{"formula": "Ir", "sg": "Fm-3m", "case": "cleavage through a sheet of Y on Ir sites in the (111) plane, 3.91 Y per nm² or 1 per 4 primitive cells of the plane, neutral cell, cut between atomic planes 2.22 Å apart", "xc": "PBEsol on rescaled r2SCAN geometries", "remark": "not checked against measurements", "change in the rigid work of separation per Y atom (from the pure crystal's) [eV]": -0.65, "peak traction (in rigid separation, estimated at r2SCAN's peak opening) [GPa]": 38.6, "relative change in the peak traction (from the pure crystal's, estimated at r2SCAN's peak opening) [%]": -13.7}